Simulation summary

Formula  Symmetry  Case  Theory  Remark  Result
tetragonal SrHfPdAs2  I-4m2  -  PBEsol+SOC  -  calculated bandgap energy 0.00 eV
Ca3BiBrCl2  P4/mmm  -  r2SCAN+D4  -  electron effective mass m* 0.41 m_e
AlSc$_2$N$_3$  Pmmm  -  LDA  doubtful: the gap is so narrow that the bands may be inverted  directionally averaged hole effective mass (harmonic mean) 0.289 m_e
MgZnCd5Te7  Cm  at 4 GPa  MS1  -  calculated bandgap energy 1.42 eV
ScGaN2  Cm  -  MS1  -  calculated minimum direct band gap 1.914 eV
isoferroplatinum (Pt$_3$Fe)  -  under biaxial strain of +1.6% in the (001) plane, other dimensions fixed  r2SCAN  not the ground state  average distance from each atom to its closest neighbor 2.772 Å; smallest first-neighbour distance of platinum 2.772 Å; longest Pt–neighbour distance in the first coordination sphere 2.794 Å
SrMgAg5  I-4m2  -  LDA  -  N(E) within ~0.2 eV of E$_F$ 0.388 states/eV per atom
InTlS  Cmcm  -  vdW-DF3-opt1  -  calculated bandgap energy 0.00 eV